{"formula": "D03 trimanganese silicide", "xc": "r2SCAN", "electronic density of states at the Fermi level N(EF) [per eV per atom]": 0.52}
{"formula": "cobalt ruthenium oxide (CoRuO4)", "sg": "No. 109", "xc": "r2SCAN+U", "electronic density of states at the Fermi level N(EF) [per eV per atom]": 0.40}
{"formula": "Sc3Ru2Ga4 intermetallic", "sg": "No. 12", "xc": "r2SCAN", "electronic density of states at the Fermi level N(EF) [per eV per atom]": 0.32}
{"formula": "barium strontium magnesium germanide (BaSrMg2Ge2)", "sg": "No. 99", "xc": "r2SCAN", "electronic density of states at the Fermi level N(EF) [per eV per atom]": 0.051}